Simulation summary

Ti5W3C2N2 (C2) by PBEsol+DMFT -> theoretical band gap 0.00 eV
Ba4Ca2SnGeTe8 (C2/m), +1.5% shear strain between [001] and [010] by SevenNet-0 (machine-learned potential) -> E_strained − E_unstrained 0.745 meV atom⁻¹, shear stress 0.424 GPa
GaSbO4 (C2/m), +2.25% shear strain between [010] and [001] by GW (G₀W₀@r²SCAN) -> theoretical band gap 3.73 eV
MgHg7S4Se4 (P3m1), +2.4% biaxial strain in the (11-20) plane by DFT-PBEsol -> E_strained − E_unstrained 6.526 meV atom⁻¹, ⟨σ_∥⟩ (tension positive) 1.713 GPa